According to DFT (r2SCAN), Sr2AgCuS2F2 (P-4m2, no. 115) (remark: has imaginary modes) has a most imaginary phonon frequency of -66 1/cm, a maximum phonon wavenumber of 389 1/cm and a highest longitudinal-optic mode frequency at the Brillouin zone centre of 389 1/cm.

At the DFT (r2SCAN) level, Ba2YCu3O6F (Pmmm, no. 47) (remark: has imaginary modes) shows a most imaginary phonon frequency of -38 1/cm, a maximum phonon wavenumber of 663 1/cm and a highest longitudinal-optic mode frequency at the Brillouin zone centre of 663 1/cm.

At the DFT (r2SCAN) level, beta-Na2U2O7 (remark: has imaginary modes) shows a most imaginary phonon frequency of -28 1/cm, a maximum phonon wavenumber of 888 1/cm and a highest longitudinal-optic mode frequency at the Brillouin zone centre of 885 1/cm.

At the r2SCAN+U level, SrCr(PO4)2 (C2/m, no. 12) (remark: has imaginary modes) shows a most imaginary phonon frequency of -51 1/cm.

At the r2SCAN+U level, CoGe2F6 (C2/c, no. 15) (remark: has imaginary modes) shows a most imaginary phonon frequency of -78 1/cm, a maximum phonon wavenumber of 569 1/cm and a highest longitudinal-optic mode frequency at the Brillouin zone centre of 569 1/cm.

According to DFT (r2SCAN), m-Nb12O29 (remark: has imaginary modes) has a most imaginary phonon frequency of -70 1/cm.

According to DFT (r2SCAN), Ag3SBr (Cmcm, no. 63) (remark: has imaginary modes) has a most imaginary phonon frequency of -47 1/cm, a maximum phonon wavenumber of 303 1/cm and a highest longitudinal-optic mode frequency at the Brillouin zone centre of 303 1/cm.

According to DFT (r2SCAN), Cu5F8 (C2/m, no. 12) (remark: has imaginary modes) has a most imaginary phonon frequency of -45 1/cm.

At the DFT (r2SCAN) level, K2W2O7 (P2_1/c, no. 14) (remark: has imaginary modes) shows a most imaginary phonon frequency of -56 1/cm, a maximum phonon wavenumber of 995 1/cm and a highest longitudinal-optic mode frequency at the Brillouin zone centre of 927 1/cm.

According to r2SCAN+U, MgVP2O7 (C2) (remark: has imaginary modes) has a most imaginary phonon frequency of -25 1/cm, a maximum phonon wavenumber of 1234 1/cm and a highest longitudinal-optic mode frequency at the Brillouin zone centre of 1234 1/cm.

According to r2SCAN+rVV10, Ge3Te2Se (P-3m1, no. 164) (remark: has imaginary modes) has a most imaginary phonon frequency of -116 1/cm.

According to DFT (r2SCAN), Sr6ZnNb2O12 (C2/m, no. 12) (remark: has imaginary modes) has a most imaginary phonon frequency of -68 1/cm and a maximum phonon wavenumber of 851 1/cm.

At the r2SCAN+U level, CuMg6MnO8 (P4/mmm, no. 123) (remark: has imaginary modes) shows a most imaginary phonon frequency of -296 1/cm.

At the DFT (r2SCAN) level, double perovskite NaLaMgWO6 (C2/m, no. 12) (remark: has imaginary modes) shows a most imaginary phonon frequency of -53 1/cm, a maximum phonon wavenumber of 907 1/cm and a highest longitudinal-optic mode frequency at the Brillouin zone centre of 906 1/cm.

At the DFT (r2SCAN) level, Pb5V3O12Cl (P63/m) (remark: has imaginary modes) shows a most imaginary phonon frequency of -31 1/cm, a maximum phonon wavenumber of 882 1/cm and a highest longitudinal-optic mode frequency at the Brillouin zone centre of 882 1/cm.

At the r2SCAN+rVV10 level, BaLaAlS4 (P2_1/m, no. 11) (remark: has imaginary modes) shows a most imaginary phonon frequency of -53 1/cm, a maximum phonon wavenumber of 513 1/cm and a highest longitudinal-optic mode frequency at the Brillouin zone centre of 513 1/cm.